A Zn atom (bonded to 4 O; 2.59 Å from the defect) at interstitial H (charge +1; as a hydroxyl; nearest metals Zn at 2.3 Å, Zn at 2.4 Å, Zn at 2.6 Å, Zn at 2.6 Å and Zn at 2.6 Å) in amorphous In-Zn oxide (In:Zn = 1:2) was studied in HSE06 on r2SCAN geometries (remark: such values missed their lab check; a learned potential made the glass), where its quadrupole coupling C_Q of ⁶⁷Zn equals 25.4 MHz.
Within ωB97X-D3(BJ), gaseous MoH2F4 (remark: a species has a lower, rearranged form) is found to have a dipole moment of 1.36 D.
the gas-phase dissociative electron attachment e⁻ + Ir(iPr-amd)(C2H4) → Ir(iPr-amd)⁻ (rearranged) + C2H4 (iPr-amd: N,N'-diisopropylacetamidinato) was studied in B2GP-PLYP-D3(BJ)//ωB97X-D3(BJ) (remark: not checked against measurements; includes a large, rough spin-orbit shift; a ground state's spin is unsure; spin-contaminated), where its thermochemical threshold energy at 0 K equals 2.10 eV.
a shorted ferroelectric capacitor with P4mm PbZr0.5Ti0.5O3(001) meeting the terminal Ni plane of NiAl(001) at both interfaces (16 cation planes thick, ending in (Zr,Ti)O2 below and PbO above, ordered alloy, CsCl-type NiAl strained to fit the film, abrupt single-domain model, polarized toward the top interface) was studied in PBEsol on r2SCAN+rVV10 geometries (remark: not checked against measurements), where its out-of-plane electric field in the film (negative if it opposes the polarization) equals -1.9 MV/cm.
the reaction 19/2 ScSi(s) + Sc(MeCp)3(g) → 21/2 ScH2(s) + 19/2 SiC(s) + 17/2 C(s) was studied in optB88-vdW//rev-vdW-DF2 (remark: this method missed its lab check, putting depositions too far uphill), where its electronic reaction energy equals -11.31 eV, its reaction free energy with each gas at 1 bar (200 °C) equals -10.55 eV, its reaction free energy with each gas at 1 bar (300 °C) equals -9.98 eV and its reaction free energy with each gas at 1 bar (400 °C) equals -9.41 eV.
Within transition-state theory on RPBE with r2SCAN+rVV10's prefactor, a magnesium adatom on gold (111) (remark: the same calculation in r2SCAN+rVV10 missed its lab check on barriers; the prefactor is assumed, and may be tenfold off) is found to have a rate per path of exchange with a surface atom (25 °C) of 2.2e+07 s⁻¹, a rate per path of exchange with a surface atom (100 °C) of 2.3e+08 s⁻¹, a rate per path of exchange with a surface atom (250 °C) of 3.5e+09 s⁻¹ and a rate per path of exchange with a surface atom (400 °C) of 1.6e+10 s⁻¹.
Within LC-ωPBE-D3(BJ)/SMD//B3LYP-D4, the aqueous cleavage of the Si-O bond of Si(OH)3-OH by acid hydrolysis with H3O⁺ (no further explicit waters, etchant at 1 mol/L, associative path) (remark: this method missed its lab check; the change with temperature is unreliable; with so few waters the barrier may be far off) is found to have a log10 of the Eyring rate per bond in s⁻¹ (80 °C, 1 mol/L of etchant) of 5.2 and a log10 of the Eyring rate per bond in s⁻¹ (160 °C, 1 mol/L of etchant) of 5.7.
Within r2SCAN, zinc interstitial in amorphous Zr2Al2O7 (q = +1, E_F = E_g/2 above the VBM, average of the lowest-energy sites of all cells) (remark: not checked against measurements; a learned potential made the glass; charge or spin leaves the guest in some cells) is found to have a solution energy (against bulk Zn) of 1.12 eV and a solution energy (against a free Zn atom) of -0.35 eV.